Computed values

harmonic transition-state theory on rev-vdW-DF2 run on *RuO(OH) → *RuO2 + *H over Ru(10-15) (remark: this method missed its lab check on barriers) finished: log10 k_fwd (s⁻¹) at 200 °C = 6.7, log10 k_fwd (s⁻¹) at 300 °C = 7.8, log10 k_fwd (s⁻¹) at 400 °C = 8.6, log10(k_rev/s⁻¹) at 300 °C, per site at unit coverages = 4.4